PbZrO2Se in P4/mmm, under 5 GPa
functional: DFT (LDA)
orientationally averaged effective hole mass (harmonic average): 0.138 m0

Y3TaO7 in Cmcm, (001) biaxial strain, ε = +2%
functional: DFT (PBE)
orientationally averaged effective hole mass (harmonic average): 1.711 m0
elastic strain energy: 8.710 meV/atom
mean in-plane stress σ∥ (positive = tensile): 5.282 GPa

chalcopyrite zinc silicon arsenide in I-42d, (100) biaxial strain, ε = -3%
functional: DFT (PBEsol)
orientationally averaged effective hole mass (harmonic average): 0.153 m0
elastic strain energy: 16.54 meV/atom

Ge3Si3N8 in P-6
functional: optB88-vdW
remark: doubtful
orientationally averaged effective hole mass (harmonic average): 4.591 m0

Ga2In3AlN6 in Amm2, in the Sc2In3AlN6 lattice
functional: DFT (r2SCAN)
orientationally averaged effective hole mass (harmonic average): 0.574 m0

gallium(III) phosphide (GaP), under uniaxial strain of +2% in the [110] direction
functional: DFT (LDA)
orientationally averaged effective hole mass (harmonic average): 0.205 m0
elastic strain energy: 3.413 meV/atom
uniaxial stress (tension positive): 2.718 GPa
lab value: unstrained GaP (F-43m): hole mass 0.5 m_e (mean value)

LaBiAl2O6 in I-42m
functional: DFT (PBEsol)
remark: doubtful
orientationally averaged effective hole mass (harmonic average): 1.429 m0

KYS2 in R-3m, under uniaxial strain of +1.5% in the [11-20] direction
functional: DFT (PBEsol)
orientationally averaged effective hole mass (harmonic average): 0.560 m0
elastic strain energy: 1.319 meV/atom
uniaxial stress (tension positive): 1.164 GPa